DFT results

compound  space group  system  method  result
cubic TiFePtZn  No. 216  -  DFT (PBEsol)  electronic density of states near the Fermi level (within about 0.4 eV) 0.386 states/eV per atom; largest normal-mode wavenumber at the simulation cell's Brillouin-zone center 314.5 cm-1
Hf2Co3Ge  P63/mmc  -  AM05  electronic density of states near the Fermi level (within about 0.4 eV) 0.910 states/eV per atom
monoclinic Zr3PdSi3  No. 12  +4.5% biaxial strain in (001), no Poisson relaxation  DFT (r2SCAN)  electronic density of states near the Fermi level (within about 0.4 eV) 0.461 states/eV per atom; strain energy per atom 71.69 meV per atom; average in-plane stress (tensile positive) 13.26 GPa
monoclinic Co10FeCu  No. 8  -  DFT (r2SCAN)  electronic density of states near the Fermi level (within about 0.4 eV) 0.794 states/eV per atom; electron spin polarization in an energy window around E_F -68.74 %; maximum local spin moment 2.834 μB